Calculations on a substitutional Au atom (AuC) in diamond (C) (charge +2, spin 1/2, about C3v symmetry, nucleus: C with 4 C at 1.52 to 1.54 Å, 5.46 Å from the atom with the most spin, mean of 3 alike) with r2SCAN on HSE06 geometries (remark: in a test radical the isotropic part was over 25% off the all-electron value) yield an A_iso(¹³C) of 9.43 MHz and a dipolar part of the ¹³C hyperfine interaction, (A∥ − A_iso)/2 of 1.42 MHz.
With DFT-HSE06, we obtain for a Bi–C defect pair (BiSi–CSi) in diamond cubic Si [Fd-3m, #227] (charge 0, spin 1/2, about C3v symmetry, nucleus: C with 3 Si at 1.93 Å and 1 Bi at 2.60 Å, part of the defect and with the most spin) an A_iso(¹³C) of 122 MHz, a dipolar part of the ¹³C hyperfine interaction, (A∥ − A_iso)/2 of 27.5 MHz, a local spin population from Voronoi analysis of 0.312 electrons, a s-orbital spin population in the atom's PAW sphere of 0.022 electrons and a PAW-sphere p spin population of the atom of 0.160 electrons.
Calculations on substitutional Zn on the Si site (ZnSi) in beta-SiC (3C polytype, charge -1, spin 1/2, about C3v symmetry, nucleus: C with 4 Si at 1.88 to 1.90 Å, 2.93 Å from the atom with the most spin, mean of 3 alike) with DFT-HSE06 yield an A_iso(¹³C) of 13.5 MHz, a dipolar part of the ¹³C hyperfine interaction, (A∥ − A_iso)/2 of 5.00 MHz, a local spin population from Voronoi analysis of 0.045 electrons, a s-orbital spin population in the atom's PAW sphere of 0.003 electrons and a PAW-sphere p spin population of the atom of 0.027 electrons.
With r2SCAN on HSE06 geometries, we obtain for C on O's site next to Y on Zr's site in monoclinic ZrO2 [P21/c] (charge 0, spin 1/2, on the O site with 3 Zr at a mean 2.09 Å, about C1 symmetry, nucleus: C with 1 O at 1.44 Å, 2 Zr at 2.15 to 2.25 Å and 1 Y at 2.87 Å, part of the defect and with the most spin) (remark: in a test radical the isotropic part was over 25% off the all-electron value) an A_iso(¹³C) of 141 MHz and a dipolar part of the ¹³C hyperfine interaction, (A∥ − A_iso)/2 of 63.8 MHz.
With DFT-HSE06, we obtain for a C–Sc defect pair (CO–ScHf) in ordered Hf0.5Zr0.5O2 [Pc, #7] (polar orthorhombic phase, Hf and Zr in alternate (001) planes, charge +2, spin 1/2, on the O site with 1 Hf and 2 Zr at a mean 2.11 Å, about C1 symmetry, nucleus: C with 2 O at 1.36 to 1.41 Å, 1 Zr at 2.22 Å, 1 Sc at 2.26 Å and 1 Hf at 2.66 Å, part of the defect and with the most spin) an A_iso(¹³C) of 66.5 MHz, a dipolar part of the ¹³C hyperfine interaction, (A∥ − A_iso)/2 of 60.6 MHz, a local spin population from Voronoi analysis of 0.538 electrons, a s-orbital spin population in the atom's PAW sphere of 0.019 electrons and a PAW-sphere p spin population of the atom of 0.299 electrons.
Calculations on a C–Ga defect pair (CO–GaIn) in bixbyite In2O3 [Ia-3, #206] (charge +3, spin 1/2, on the In site with 6 O at a mean 2.19 Å, about C1 symmetry, nucleus: C with 2 O at 1.27 Å and 1 Ga at 1.91 Å, part of the defect, 4.35 Å from the atom with the most spin) with DFT-HSE06 (remark: probably depends on the cell's size) yield an A_iso(¹³C) of 14.3 MHz, a dipolar part of the ¹³C hyperfine interaction, (A∥ − A_iso)/2 of 2.67 MHz, a local spin population from Voronoi analysis of 0.025 electrons, a s-orbital spin population in the atom's PAW sphere of 0.002 electrons and a PAW-sphere p spin population of the atom of 0.010 electrons.
With DD-PBE0 on HSE06 geometries, we obtain for substitutional C on the O site (CO) in hexagonal La2O3 [P-3m1, #164] (charge 0, spin 1, on the O site with 6 La at a mean 2.73 Å, about C2h symmetry, nucleus: C with 6 La at 2.79 to 2.80 Å and 6 O at 3.13 to 3.20 Å, part of the defect and with the most spin) an A_iso(¹³C) of 10.8 MHz, a dipolar part of the ¹³C hyperfine interaction, (A∥ − A_iso)/2 of -30.8 MHz and a local spin population from Voronoi analysis of 1.607 electrons.